DFT results

Calculations on RhLi2Ge (space group No. 225) with r2SCAN yield a formation energy from the elements of -0.26 eV atom⁻¹. Calculations on Na4CdO3 (space group Imm2) with r2SCAN yield a V/N of 14.9 A^3/atom. Calculations on Sc3B2 (space group P-6m2) with r2SCAN yield a V/N of 15.8 A^3/atom. Calculations on ReBa3N3 (space group No. 176) with r²SCAN+rVV10 yield a crystal density of 6.50 g/cc, a crystal binding energy relative to isolated atoms of 5.03 eV atom⁻¹ and a DOS at the Fermi level of 0.57 per eV per atom. With r²SCAN+rVV10, we obtain for InTl3Cl4 (space group No. 166) an ε_s of 88.2. With optB86b-vdW, we obtain for BiAgSBr2 (space group No. 63) a formation energy from the elements of -0.49 eV atom⁻¹. With HSE06, we obtain for SbAsO4 (space group No. 62) a computed direct band gap of 4.76 eV, a computed E_g^SOC of 4.59 eV, a crystal density of 4.36 g/cc and a formation energy with respect to competing phases of 19 meV/atom. With r²SCAN+rVV10, we obtain for Rb2NbO2N (space group Cmce) a formation energy from the elements of -1.95 eV atom⁻¹. Calculations on KBe4As3 (space group P4/mmm) with r2SCAN yield a formation energy from the elements of -0.36 eV atom⁻¹. Calculations on ZrIr2Si (space group No. 194) with r2SCAN yield a formation energy from the elements of -0.92 eV atom⁻¹. Calculations on Ta2CP (space group No. 194) with phonons alone in PBEsol, at 300 K yield an electron mean free path at room temperature of 8.8 nm. Calculations on ReGaRaN4 (space group No. 82) with r2SCAN yield a formation energy from the elements of -0.58 eV atom⁻¹.